DFT results

Q: What does r2SCAN give for N2Ti3 [Pbcn]?
A: The average volume per atom is 11.1 Å3/atom.

Task: estimate the r2SCAN+U+rVV10 result for Cu17O18 [P-1].
Answer: average volume per atom 10.4 Å3/atom